Simulation summary

AlCuIrZr in F-43m; PBEsol; V/N: 15.3 Å³/atom
MgZrNi2 in Fm-3m, (110) surface, 4.4 Å film; PBEsol; N(E) within ~0.2 eV of E_F: 0.961 states/eV per atom
Ni4Ti3Ge2Si2 in C2/m, gold-for-nickel substitution, substitution level 1/12; AM05 (remark: doubtful: it includes the strain energy of another functional's geometry); ΔE_sub: 1.70 eV
CaBa5 in P4/mmm, neutral vacancy on the barium sublattice (next to 8 Ba), 24-atom cell, Ca-rich growth conditions; r2SCAN; formation energy: 1.23 eV
Sc8As3PTe3 in R-3m, neutral Sc vacancy (5-fold site), 30-atom cell; r2SCAN; mean outward displacement of first-shell atoms from the defect site: 0.016 Å; displacement d_max of the most displaced host atom: 0.127 Å
Mn2Pt2Ni7 in C2/m; PBEsol; N(E) within ~0.4 eV of E_F: 1.349 states/eV per atom; spin polarization around the Fermi energy: -8.78 %; maximum site-projected spin moment: 3.094 μB
Al2SrTe4 in I422; TASK; theoretical minimum direct band gap: 2.984 eV
Ga4InSb5 in I-4, (100) facet, thickness t = 9.8 Å; HISS+SOC; theoretical energy gap: 1.20 eV
Ga2Pd2Ba3 in Immm, (100) facet, thickness t = 6.5 Å; WC; N(E) within ~0.2 eV of E_F: 0.751 states/eV per atom
Zn3TiZr2 in P4/mmm; r²SCAN+SOC; N(E) within ~0.2 eV of E_F: 0.303 states/eV per atom
Ag2SeO4 in Fddd, (001) facet, thickness t = 12.5 Å; BLYP+D3(BJ) (remark: doubtful: it includes the strain energy of another functional's geometry); γ_surf: 0.69 J/m^2
Ni3Ca2P4 in P-4m2, platinum-for-nickel substitution (site 1 of 3), substitution level 1/12; r2SCAN; lattice parameter a: 3.898 Å; lattice constant c: 9.181 Å; average nearest-neighbor distance at the 4-coordinate dopant site: 2.403 Å; volume change per atom: 1.303 %
BiCr2WO8 in Cmmm, neutral vacancy on the chromium sublattice, 24 atoms/cell; PBEsol+DMFT; maximum long-time d-shell magnetic moment in the paramagnetic phase: 2.771 μB; maximum short-time (τ = 0) d-shell moment: 2.993 μB
Zn4SbP3I4 in Cm; PBEsol+D3; V/N: 27.6 Å³/atom
Sn2ZnPdSr in P4/nmm, (100) facet, thickness t = 6.8 Å; HSE06 (remark: doubtful: it includes the strain energy of another functional's geometry); γ_surf: 0.84 J/m^2
Ni4PdFe3 in Pmma; r2SCAN; lattice parameter a: 8.275 Å; b: 5.122 Å; lattice constant c: 4.393 Å